{"formula": "[MoO2(C7H4O3)(OH)(H2O)]⁻ anion in water", "case": "distorted octahedral, singlet, ligand bound by 1 carboxyl O and 1 phenolic O; ligand, in any protonation state: salicylate", "xc": "B3LYP-D4/C-PCM with no outer waters", "highest harmonic vibrational frequency [cm-1]": 3840}
{"formula": "[Ge(C9H6NO)(OH)3](aq)", "case": "trigonal bipyramidal, singlet, ligand bound by 1 phenolic O and 1 ring N; ligand, in any protonation state: 8-hydroxyquinolinate", "xc": "B3LYP-D4/C-PCM with no outer waters", "highest harmonic vibrational frequency [cm-1]": 3799}